Computed values

In the lab, SiO2 (phase not stated) shows a static permittivity of 3.9. With r²SCAN, we obtain for SiO₂ (space group I4̄2d, no. 122) a static k value of 3.8.

With r²SCAN, we obtain for LaSbO4 (space group I41/a) a stiffness matrix element C33 of 168.8 GPa, a stiffness matrix element C44 of 37.48 GPa, a ν_VRH of 0.354, a speed of sound (longitudinal, polycrystalline) of 5.265 km/s, a polycrystalline shear wave velocity of 2.500 km/s and an elastic-constant Debye temperature T_D of 344.7 K.

With SevenNet-l3i5 (machine-learned potential), we obtain for LaAgIn5 (space group P4/mmm) a G_Hill of 9.52 GPa, a VRH-averaged elastic modulus E of 26.86 GPa, a stiffness matrix element C11 of 62.09 GPa, a stiffness matrix element C12 of 42.95 GPa, a stiffness matrix element C13 of 45.32 GPa and a stiffness matrix element C33 of 63.75 GPa.

Calculations on LuScZnIn (space group I4/mmm, no. 139) (-3% equibiaxial strain in (110)) with HISS+SOC yield an electronic density of states near the Fermi level (within about 0.2 eV) of 0.477 states/eV per atom, an elastic strain energy of 8.597 meV/atom and a mean in-plane stress σ_∥ (positive = tensile) of -2.446 GPa.